{"formula": "hafnon (HfSiO4)", "case": "manganese dopant on a silicon site", "xc": "r2SCAN", "Mn local moment for q = +1 (PAW sphere) [μB]": 1.67, "Mn local moment for q = 0 (PAW sphere) [μB]": 2.65, "Mn local moment for q = -1 (PAW sphere) [μB]": 3.49, "Mn local moment for q = -2 (PAW sphere) [μB]": 4.28}